First-principles data

crystal, symmetry, theory, ρ(300 K) for 8 nm × 8 nm wire from r2SCAN [uOhm cm]
cubic LiCu2Ge, "Fm-3m, #225", r²SCAN, 19.3